SiI(CH3)3* → SiI(CH3)2* + CH3* on Mo(110) | r2SCAN+rVV10//rev-vdW-DF2 (remark: the same calculation in rev-vdW-DF2 missed its lab check; the path may rise further; only an estimate, as no saddle converged; further bonds break past the saddle; the top lies below the separated reactants or products) | activation barrier from the adsorbed reactant 0.30 eV | energy of the transition state relative to the gas-phase reactant -0.96 eV
the reaction CH3CC(O)CHC* → CH3C* + CCHCO* on Ru(0001) | rev-vdW-DF2 (remark: this method missed its lab check) | activation barrier from the adsorbed reactant 0.33 eV